Calculated properties

With r2SCAN+rVV10, we obtain for Cu3NbSe4(100) [P-43m] covered by PtGe2(010) [Pnnm] (remark: this method failed a lab check: work of separation) a W_sep of 0.64 J/m². Calculations on monoclinic Sc2TiCo2 (space group C2/c, #15) with r2SCAN + spin-orbit coupling yield an orbital moment μL of Sc for spins parallel to [0.07 0 1] of -0.002 μB, an orbital moment μL of Co for spins parallel to [0.07 0 1] of 0.015 μB, a μ_orb of Sc (spins ∥ b) of 0.000 μB and a μ_orb of Co (spins ∥ b) of 0.012 μB. Calculations on tetragonal AgCd2InS4 (space group I-42m, #121) with GW (G0W0 from r2SCAN) yield a computed energy band gap of 2.0 eV. Calculations on hole carriers in pyrochlore lutetium stannate with HSE06 + spin-orbit coupling yield a maximum S²σ/τ at 300 K of 20 ×10¹⁰ W/(m K² s), a maximum S²σ/τ at 600 K of 40 ×10¹⁰ W/(m K² s) and a maximum S²σ/τ at 900 K of 50 ×10¹⁰ W/(m K² s). With r²SCAN, we obtain for tetragonal Sc4RuAg (space group P4/mmm, #123) a magnetization of 0.23 T and an electron spin polarisation at εF of 35 %. With r2SCAN+rVV10, we obtain for Mg2NF(001) [I4_1/amd] covered by NbP(001) [I4_1md] a minimum interfacial distance of 2.75 Å and an interfacial dipole shift of 0.76 eV. With r²SCAN, we obtain for orthorhombic BaZnTe2O7 (space group Ama2, #40) an effective mass of the electron polaron of 3.6 m₀. Calculations on H_{i} in orthorhombic CaTi2O5 (space group Pbam, #55) with DD-RSH-CAM yield a donor ionization energy (1+/0) of 0.83 eV. With r2SCAN + spin-orbit coupling, we obtain for Co2NiPtAl4 (space group R-3m) a Co orbital moment for magnetization along the a axis of 0.032 μB. Calculations on YMgSb2 (space group P4/nmm) with r2SCAN+rVV10 yield a net magnetic moment μ of 0.0 μB/atom. Calculations on free carriers (electrons) in monoclinic MgH4C4O6 (space group C2/c, #15) with HSE06 + spin-orbit coupling yield a maximum S²σ/τ at 300 K of 14 ×10¹⁰ W/(m K² s), a maximum S²σ/τ at 600 K of 18 ×10¹⁰ W/(m K² s) and a maximum S²σ/τ at 900 K of 19 ×10¹⁰ W/(m K² s). With r2SCAN + spin-orbit coupling, we obtain for tetragonal Ti2Fe2Ni2GaAl (space group P-4m2, #115) a Fe orbital magnetic moment (spin quantization axis along c) of 0.024 μB and a Fe orbital moment for magnetization along the a axis of 0.026 μB.